DFT results

Calculations on a neutral missing silver atom (v_Ag) in Y5Pd2Ag (Fmmm) (32 atoms/cell) with r²SCAN yield a density of states within about 0.4 eV of the Fermi energy of 1.010 states/eV per atom.

Calculations on a neutral titanium-on-cobalt antisite defect (Ti_Co) (site 2 of 3) in Ti2WCo9 (R3m) (36 atoms/cell) with PBEsol yield a density of states within about 0.4 eV of the Fermi energy of 1.125 states/eV per atom.